According to DFT-LDA, Al₂CoCu [P3m1, No. 156] has a magnetic moment per atom of 0.24 μB per atom.
According to DFT (PBEsol), CrN₃NbTi [P3̄m1, No. 164] (ordered P3̄m1 structure with 0% unlike-atom pairs) has a magnetic moment per atom of 0.35 μB per atom.
According to DFT (PBEsol), Cd₂Co [Fddd, No. 70] has a magnetic moment per atom of 0.36 μB per atom.
According to DFT (PBEsol), FeNiPt [I4mm, No. 107] (cell parameters taken from FeCoNi) has a magnetic moment per atom of 1.24 μB per atom.
At the WC level, EuNaZn₂ [P4/mmm, No. 123] (under 1 GPa pressure) shows a magnetic moment per atom of 0.00 μB per atom.
At the DFT (PBE) level, FeMnNi₂ [Pmmm, No. 47] ((100) in-plane biaxial strain of +2%, no out-of-plane cell relaxation) shows a magnetic moment per atom of 1.91 μB per atom.
At the DFT (PBE) level, FeNiP [P-62m] shows a magnetic moment per atom of 0.43 μB per atom.
According to DFT-LDA, CsCl-type iron monoaluminide (ε_biax = -1.2% in the (001) plane) has a magnetic moment per atom of 0.35 μB per atom.
According to DFT (PBEsol), Cr₂SbTe [P6̄m2, No. 187] (ε_biax = +2.4% in the (0001) plane) has a magnetic moment per atom of 1.54 μB per atom.
At the DFT-LDA level, MoCoSi [F-43m] (on the lattice of HfCoSi) shows a magnetic moment per atom of 0.18 μB per atom.
At the DFT (PBE) level, Cu2CoNi [I-4m2] shows a magnetic moment per atom of 0.54 μB per atom.
According to DFT (r2SCAN), Cu₂Ru [Fm3̄m, No. 225] has a magnetic moment per atom of 0.65 μB per atom.
At the DFT-LDA level, TiV₂ [Fd3̄m, No. 227] (cell parameters taken from HfV₂) shows a magnetic moment per atom of 0.00 μB per atom.
At the DFT (r2SCAN) level, MoCo2Al [Fm-3m] (-3% uniaxial strain along [001]) shows a magnetic moment per atom of 0.74 μB per atom.
According to DFT (PBE), Mn₂O₄S [P2/c, No. 13] (cell parameters taken from Zn₂SO₄) has a magnetic moment per atom of 1.43 μB per atom.
According to DFT (r2SCAN), Rb2LiCr3F12 [R-3m] has a magnetic moment per atom of 0.50 μB per atom.
According to DFT-LDA, layered Li₂MnO₃ [C2/m, No. 12] (under 12 GPa pressure) has a magnetic moment per atom of 0.00 μB per atom.
At the DFT (PBEsol) level, BaFeLa₂O₆ [R3̄, No. 148] shows a magnetic moment per atom of 0.20 μB per atom.
At the DFT-LDA level, MnS₂Se₂W [P3m1, No. 156] shows a magnetic moment per atom of 0.19 μB per atom.
At the hybrid DFT (HSE06) level, Sr2ZrRuO6 [I4/m] (-1.5% biaxial strain in the (001) plane) shows a magnetic moment per atom of 0.20 μB per atom.
According to DFT-LDA, CsF₆KRu [F4̄3m, No. 216] has a magnetic moment per atom of 0.22 μB per atom.
According to PW91, FeNiRu₂ [C2/m, No. 12] ((001) in-plane biaxial strain of +2.4%, no out-of-plane cell relaxation) has a magnetic moment per atom of 0.62 μB per atom.
According to DFT (PBEsol), Cs2NiAuF6 [Fm-3m] has a magnetic moment per atom of 0.10 μB per atom.
At the PBE+U level, F₆HgK₂Ni [Fm3̄m, No. 225] shows a magnetic moment per atom of 0.00 μB per atom.
According to DFT (PBE), CMnSV [P3m1, No. 156] ((0001) in-plane biaxial strain of +2.4%, no out-of-plane cell relaxation) has a magnetic moment per atom of 0.54 μB per atom.
According to PW91+U, SrEuCuO4 [I4mm] has a magnetic moment per atom of 0.86 μB per atom.
According to PW91+U, CsOSeTi [Pmm2, No. 25] (cell parameters taken from RbTiOSe) has a magnetic moment per atom of 0.25 μB per atom.
According to PBE+U, Na₇Ni₂O₆Rb [C2/m, No. 12] has a magnetic moment per atom of 0.00 μB per atom.
According to DFT (PBEsol), FeNiPt₂ [Pmmm, No. 47] (+2.4% uniaxial deformation along [001], cell otherwise fixed) has a magnetic moment per atom of 1.04 μB per atom.
According to BLYP, CaO₆Ru₂Zr [R32, No. 155] has a magnetic moment per atom of 0.20 μB per atom.
According to DFT (r2SCAN), BaO₆Ru₂Sr [Fm3̄m, No. 225] (under 8 GPa pressure) has a magnetic moment per atom of 0.41 μB per atom.
According to DFT (PBEsol), FeLi₂O₃ [C2/m, No. 12] has a magnetic moment per atom of 0.33 μB per atom.